{"formula": "Co diffusion along the coincidence interface of Cu(111) with Al-terminated α-Al2O3(0001)", "case": "matched at 13:4 surface cells, rotated by 13.9°, Al2O3 strained by -4.2% and -4.2%", "xc": "DFT-r2SCAN", "remark": "this method missed its lab check; an idealized interface; the cell's two interfaces act on each other across the thin layer", "migration barrier of the pair of substitutional Co and a vacancy on Cu sites (along [-101]) [eV]": 1.68, "migration barrier of the pair of substitutional Co and a vacancy on Cu sites (along [1-21]) [eV]": 1.68, "migration barrier of the Co interstitial or interstitialcy (along [-101]) [eV]": 1.20, "migration barrier of the Co interstitial or interstitialcy (along [1-21]) [eV]": 1.20}
{"formula": "diffusive transport of cobalt along the Cu(111)/TiN(111) coincidence interface (TiN terminated by N)", "case": "matched at 4:3 surface cells, rotated by 30°, TiN strained by -2.4% and -2.4%", "xc": "RPBE", "remark": "the same calculation in r2SCAN missed its lab check; an idealized interface", "migration barrier of the pair of substitutional Co and a vacancy on Cu sites (along [-101]) [eV]": 0.82, "migration barrier of the pair of substitutional Co and a vacancy on Cu sites (along [1-21]) [eV]": 0.82}
{"formula": "Co diffusion along the Σ11 (332)[1-10] symmetric tilt grain boundary in fcc Cu", "xc": "DFT-PBEsol", "remark": "the same calculation in r2SCAN missed its lab check", "migration barrier of the pair of substitutional Co and a vacancy on Cu sites (along [1-10]) [eV]": 0.93, "migration barrier of the pair of substitutional Co and a vacancy on Cu sites (along [11-3]) [eV]": 1.02, "migration barrier of the Co interstitial or interstitialcy (along [1-10]) [eV]": 0.44, "migration barrier of the Co interstitial or interstitialcy (along [11-3]) [eV]": 1.35}